DFT results

compound, case, theory, remark, ²H quadrupolar coupling constant (C_Q) [MHz], quadrupole asymmetry parameter η
amorphous In-Ga-Zn oxide (In:Ga:Zn = 2:1:3), "H atom (of a hydroxyl; nearest O at 1.015 and 1.52 Å; its O has Ga at 1.83 Å (which has 4 O), Zn at 2.11 Å (5 O), In at 2.47 Å (4 O)) at interstitial H (charge -1; as a hydroxyl; nearest metals Ga at 2.3 Å, Zn at 2.6 Å, Ga at 2.6 Å, In at 2.8 Å and In at 2.8 Å)", HSE06 on r2SCAN geometries, "such values missed their lab check, which had only other elements; a learned potential made the glass; metals trap two of the electrons, and in HSE06 such forms are almost never as stable as charge +1; includes a lasting rearrangement of the glass", 0.156, 0.12
amorphous In-Ga-Zn oxide (In:Ga:Zn = 5:1:3), "H atom (of a hydroxyl; nearest O at 0.992 and 1.78 Å; its O has In at 2.21 Å (which has 6 O), In at 2.24 Å (5 O), In at 2.37 Å (6 O)) at interstitial H (charge +1; as a hydroxyl; nearest metals Ga at 2.5 Å, In at 2.6 Å, In at 2.6 Å, In at 2.9 Å and In at 3.1 Å)", r2SCAN, "such values missed their lab check, which had only other elements; a learned potential made the glass", 0.216, 0.04